DFT results

Au3 Cu2 La3 (space group Cmcm, no. 63) / r²SCAN / width of the hyperbolic region: 0.00 eV / avg. Im ε_inter for λ from 800 to 2500 nm: 48
TaPd2Zn (space group P4/mmm) / r²SCAN / width of the hyperbolic region: 0.00 eV / avg. Im ε_inter for λ from 800 to 2500 nm: 32
Ga3 Rh2 Sc2 (space group C2/m, no. 12) / r²SCAN / width of the hyperbolic region: 0.00 eV / avg. Im ε_inter for λ from 800 to 2500 nm: 35
CuZn6Ga (space group P4/mmm) / r²SCAN / width of the hyperbolic region: 0.00 eV / avg. Im ε_inter for λ from 800 to 2500 nm: 62
Cu4 Y1 (space group I4/mmm, no. 139) / r²SCAN / width of the hyperbolic region: 0.00 eV / avg. Im ε_inter for λ from 800 to 2500 nm: 32
Au3 Fe1 Sc4 (space group P4/mmm, no. 123) / r²SCAN / width of the hyperbolic region: 0.00 eV / avg. Im ε_inter for λ from 800 to 2500 nm: 22
Al4 Ca2 Pd1 Zn3 (space group P-4m2, no. 115) / r²SCAN / width of the hyperbolic region: 0.00 eV / avg. Im ε_inter for λ from 800 to 2500 nm: 26
Ca1 Ni1 Zn1 (space group P63/mmc, no. 194) / r²SCAN / width of the hyperbolic region: 0.00 eV / avg. Im ε_inter for λ from 800 to 2500 nm: 18
Ga8 Zn1 (space group I4/mmm, no. 139) / r²SCAN / width of the hyperbolic region: 0.00 eV / avg. Im ε_inter for λ from 800 to 2500 nm: 86
Al4 Ca2 Ir1 Pd1 (space group Amm2, no. 38) / r²SCAN / width of the hyperbolic region: 0.00 eV / avg. Im ε_inter for λ from 800 to 2500 nm: 31
Al7 Cu2 La3 (space group R-3m, no. 166) / r²SCAN / width of the hyperbolic region: 0.00 eV / avg. Im ε_inter for λ from 800 to 2500 nm: 39
Au1 Mg1 Zn2 (space group I-4m2, no. 119) / r²SCAN / width of the hyperbolic region: 0.00 eV / avg. Im ε_inter for λ from 800 to 2500 nm: 65